We ran BEEF-vdW on CuInSeS (Pm) ((2,2) superlattice) and found that its formation energy is -0.48 eV/atom. When Hf2ZnN (R-3m) is calculated with PET-OMAD-S (machine-learned potential), the formation energy is -1.07 eV/atom.